Simulation summary

Calculations on a surface Co atom (bonded to 7 Si, and to Cl of the adsorbate; 0.5 Å below the adsorbate-free surface's top heavy atom) beside adsorbed atomic Cl on clean Si-Co-Si trilayer-terminated CoSi2(111) (surface coverage 0.91 nm⁻²) with r²SCAN on r²SCAN+rVV10 geometries yield a Bader charge on Co in the ground state of -0.75 e and a Bader charge of Co with the core hole (hole charge included) of -0.51 e.
Calculations on a surface Co atom (bonded to 9 Co, and to C of the adsorbate; 0.1 Å above the adsorbate-free surface's top heavy atom; one of 3 alike) beside reacted AlMe2Cl (split into CH3Al (on Co), CH3 (on Co) and Cl (on Co)) on pristine cobalt (0001) substrate (surface coverage 1.19 nm⁻²) with r²SCAN on r²SCAN+rVV10 geometries (remark: other products may be lower) yield a Bader charge on Co in the ground state of 0.12 e, a Bader charge of Co with the core hole (hole charge included) of 0.00 e, a spin magnetic moment localised on the cobalt site in the ground state (GS) of 1.83 μB, a μ_spin(Co) with the core hole of 0.48 μB and a spread of the Co 2p3/2 initial-state shifts across like atoms (highest minus lowest) of 0.05 eV.